Simulation summary

According to PBEsol, the (11-20) facet of trigonal Mo3MnAl2C2 (P3m1, trigonal) (thickness t = 7.4 Å) has a mean distance to the nearest neighbour of 2.159 Å, a distance between the film's outermost nuclei of 6.213 Å and a shortest distance between two atoms of 1.890 Å. At the HSE06 level, the (010) facet of monoclinic AgZnGaTe3 (Cm, monoclinic) (thickness t = 8.7 Å) shows a mean distance to the nearest neighbour of 2.618 Å, a distance between the film's outermost nuclei of 7.290 Å and a shortest distance between two atoms of 2.546 Å. At the r2SCAN level, the (100) surface of BaAuNiSn2 (P4/nmm) (4.7 Å film) shows a mean distance to the nearest neighbour of 2.673 Å, a distance between the film's outermost nuclei of 3.721 Å and a shortest distance between two atoms of 2.473 Å. At the r2SCAN level, the (110) facet of cubic SnCoGe (F-43m, cubic) (thickness t = 18.7 Å) shows a mean distance to the nearest neighbour of 2.516 Å, a distance between the film's outermost nuclei of 17.02 Å and a shortest distance between two atoms of 2.398 Å. According to r2SCAN, the (110) facet of tetragonal TaPd5Al4 (P4/mmm, tetragonal) (thickness t = 4.2 Å) has a mean distance to the nearest neighbour of 2.551 Å, a distance between the film's outermost nuclei of 2.143 Å and a shortest distance between two atoms of 2.497 Å. According to HSE06+D3, an atomically thin sheet of monoclinic ZrSnSe4 (P2/c, monoclinic) (2-layer) has a mean distance to the nearest neighbour of 2.647 Å, a height between the outermost atoms of 9.594 Å and a mean spacing of the layers of 6.419 Å. At the PBEsol level, NaBa2O6I (Fm-3m) (remark: doubtful) shows a mean distance to the nearest neighbour of 2.166 Å. According to HSE06, the (001) facet of cubic SiN2 (Pa-3, cubic) (thickness t = 4.4 Å) has a mean distance to the nearest neighbour of 1.576 Å, a distance between the film's outermost nuclei of 3.046 Å and a shortest distance between two atoms of 1.478 Å. According to PBEsol, the (010) facet of monoclinic SnZnGe2O6 (C2/c, monoclinic) (thickness t = 10.2 Å) has a mean distance to the nearest neighbour of 1.832 Å, a distance between the film's outermost nuclei of 9.057 Å and a shortest distance between two atoms of 1.712 Å. At the PBEsol level, a (0001) film of MnIr2Al4 (about 13 Å thick (on the ordered crystal's own axes), with Sn for the outermost Al) shows a mean distance to the nearest neighbour of 2.548 Å, a height between the outermost atoms of 12.38 Å and a distance from a replaced site to the nearest atom of the rest of the film of 2.763 Å. According to r2SCAN, the (110) facet of orthorhombic Cu2HgGeS2Se2 (Fmm2, orthorhombic) (thickness t = 5.6 Å) has a mean distance to the nearest neighbour of 2.246 Å, a distance between the film's outermost nuclei of 6.714 Å and a shortest distance between two atoms of 2.106 Å. According to PBEsol, a (11-20) film of PtPd2Te6 (about 10 Å thick ({10-10} on the underlying hexagonal axes), with S for the outermost Te) has a mean distance to the nearest neighbour of 2.548 Å, a height between the outermost atoms of 8.234 Å and a distance from a replaced site to the nearest atom of the rest of the film of 2.400 Å.